First-principles data

crystal  symmetry  system  method  remark  electron affinity χ [eV]
Al3Ga2AsSb4(010) slab  Cm, #8  thickness t = 4.3 Å  GGA-PBEsol  -  3.77
Mo3W2S9Se  -  neutral point defect V_S (site 6 of 9) in a sheet, 30-site supercell  optPBE-vdW  doubtful  4.78
rubidium tetrabromoaurate(III)  P21/c, #14  (001) surface, thickness t = 13.1 Å  HSE  -  5.02
InSe3  P1  sheet, 2 layers  mTASK  doubtful  3.34
Bi2MnMgS4Br2(110) slab  C2/m, #12  thickness t = 11.1 Å  TASK  not the ground state  3.46
lead hafnium oxide(010) slab  P21/m, #11  thickness t = 10.3 Å  LAK  -  2.16
MoSSe  Pnnm, #58  two-dimensional crystal, thickness 1 layer  r²SCAN+rVV10  -  4.01
AlInAsSb(110) slab  Pmn21, #31  thickness t = 3.7 Å  SCAN+rVV10  -  3.61
HgCd2SeTe2(010) slab  Cm, #8  thickness t = 4.5 Å  DFT-LDA  -  3.77
Ge5Te6(110) slab  C2/m, #12  thickness t = 11.6 Å  r²SCAN  -  4.55
NbNaK2Se4(100) slab  I-42m, #121  thickness t = 8.0 Å  DFT-LDA  doubtful: the cells may differ in a second way, such as a distortion that only some of them made, so their differences needn't come from the stated change  4.23
CaCu2GeSe4  I-42m  (100) surface, 15.2 Å film  HSE12s  -  3.78
MnCaF6(010) slab  C2/m, #12  thickness t = 11.4 Å  HSE  -  5.72
LiNa2PSe4(100) slab  I-4, #82  thickness t = 3.6 Å  AM05  -  2.89
uranyl metaborate  C2, #5  two-dimensional crystal, 2-layer-thick film  r²SCAN+D4  -  5.43
SrGeF(11-20) slab  R-3m, #166  thickness t = 8.1 Å  HSE  -  2.70
platinic oxide(110) slab  Pa-3, #205  thickness t = 10.4 Å  r²SCAN  -  6.20
silver aluminium oxide  -  slab model of the (100) surface, with a thickness of about 11 Å  HSE  -  4.40
ZnCdS2(100) slab  Pmn21, #31  thickness t = 3.9 Å  vdW-DF-C09  -  3.35
HfSnPtSe6  R3  sheet, 3 layers  optB88-vdW  -  5.03
PoBiBr  P3m1, #156  two-dimensional crystal, 2-layer-thick film  MS2  doubtful  3.83
Al2GaP3(110) slab  Cmc21, #36  thickness t = 7.6 Å  HSE  -  3.59
Bi2AlGa(11-20) slab  R3m, #160  thickness t = 9.0 Å  HSE  -  3.63
Ra2GeO4(001) slab  I4/mmm, #139  thickness t = 13.3 Å  GGA-PBEsol  -  1.00